Calculated properties

Compound	Symmetry	Case	Theory	S (600 K, doping 1e+18 cm⁻³) [uV/K]	S (600 K, doping 1e+19 cm⁻³) [uV/K]	S (600 K, doping 1e+20 cm⁻³) [uV/K]	S (600 K, doping 1e+21 cm⁻³) [uV/K]
tetragonal Ga2TeSe2	No. 109	free carriers (electrons)	r²SCAN + SOC	-612	-415	-228	-80